Simulation summary

r²SCAN gives wurtzite Zn0.67Mg0.33O with Be on 4.17% of the cation sites (stress-free, one quasi-random Zn30Mg16Be2O48 cell) (remark: not checked against measurements) a static dielectric tensor component ε_11 = ε_22 at constant strain (3 ∥ c) of 7.39 and an ε_∥(0) for E ∥ c at fixed strain of 8.33.

PBEsol gives wurtzite ZnO with Be on 8.33% of the cation sites ((0001) film at +3% biaxial strain, one quasi-random Zn44Be4O48 cell) (remark: not checked against measurements) a static dielectric tensor component ε_11 = ε_22 at constant strain (3 ∥ c) of 10.50 and an ε_∥(0) for E ∥ c at fixed strain of 11.35.

PBEsol gives wurtzite ZnO:Ce with 2.08% cation-site substitution and 2.08% of cation sites vacant for charge compensation (stress-free, Zn46CeO48 SQS supercell, one configuration) (remark: not checked against measurements) a static dielectric tensor component ε_11 = ε_22 at constant strain (3 ∥ c) of 11.31 and an ε_∥(0) for E ∥ c at fixed strain of 11.44.

r²SCAN gives Sr and Ge co-doped wurtzite GaN (4.17% and 4.17% of cation sites, respectively) (stress-free, Ga44Sr2Ge2N48 SQS supercell, one configuration) (remark: not checked against measurements) a static dielectric tensor component ε_11 = ε_22 at constant strain (3 ∥ c) of 10.00 and an ε_∥(0) for E ∥ c at fixed strain of 11.09.

LDA gives Li and Zr co-doped wurtzite GaN (8.33% and 16.7% of cation sites, respectively) (stress-free, Ga36Zr8Li4N48 SQS supercell, one configuration) (remark: not checked against measurements) a static dielectric tensor component ε_11 = ε_22 at constant strain (3 ∥ c) of 11.34 and an ε_∥(0) for E ∥ c at fixed strain of 14.07.